DFT results

bilayer MoSSe along the AbA BcB → AbA CaC sliding path (bottom layer Se-Mo-S, top layer S-Mo-Se, read upward), biaxially strained by -2%, stacking written from the bottom layer up, anion sites capitalized by rev-vdW-DF2 (remark: the same calculation in r2SCAN+rVV10 missed its lab check; sensitive to the choice of valence shells) → shear soliton width (Frenkel-Kontorova model) 3.98 nm
parallel WSi2N4 bilayer sliding from AbBcBbA BcCaCcB to AbBcBbA CaAbAaC stacking, biaxially strained by +4%, stacking written from the bottom layer up, anion sites capitalized by DFT-LDA (remark: the same calculation in r2SCAN+rVV10 missed its lab check) → shear soliton width (Frenkel-Kontorova model) 6.43 nm
AbBcA BaCcB to AbBcA CbAaC sliding transition in a bilayer of α-In2Se3-type In2S3 with the fourfold sides outward, biaxially strained by +2%, stacking written from the bottom layer up, anion sites capitalized by r2SCAN+rVV10 (remark: this method missed its lab check) → shear soliton width (Frenkel-Kontorova model) 3.16 nm
AbbA BccB-to-AbbA CaaC sliding path of the Te-Ga-Ga-Se-Se-Ga-Ga-Te (bottom to top) Ga2SeTe bilayer of GaSe-type layers, stacking listed bottom to top, anions in uppercase by optB86b-vdW (remark: the same calculation in r2SCAN+rVV10 missed its lab check; sensitive to the choice of valence shells) → shear soliton width (Frenkel-Kontorova model) 3.81 nm